{"compound": "rhombohedral Al8AsP3Bi4", "space_group": "R3m", "method": "DFT-PBE", "energy relative to the composition-weighted average of Al2AsBi and Al2PBi in their R3m forms [meV atom⁻¹]": 1.128}